Formula	Symmetry	System	Method	Remark	Atomic volume [Å^3/atom]
Ir2CuPtAl4	C222	-	PBEsol	-	13.7
Be3Fe	P4/mmm	-1.6% uniaxial strain parallel to [110]	MACE-MPA-0 (machine-learned potential)	not the ground state	8.1